HSEsol predicts that LaYAlGa in I-4m2 (remark: doubtful: it includes the strain energy of another functional's geometry) has an excess enthalpy over a mechanical mixture of Fm-3m LaYAl2 and Fm-3m LaYGa2 of 9.082 meV/atom.
HSE06 predicts that La2Y2Al3Ga in P-4m2 (remark: doubtful: it includes the strain energy of another functional's geometry) has an excess enthalpy over a mechanical mixture of Fm-3m LaYAl2 and Fm-3m LaYGa2 of 4.183 meV/atom.
HSE06 predicts that La2Y2AlGa3 in P-4m2 (remark: doubtful: it includes the strain energy of another functional's geometry) has an excess enthalpy over a mechanical mixture of Fm-3m LaYAl2 and Fm-3m LaYGa2 of 3.917 meV/atom.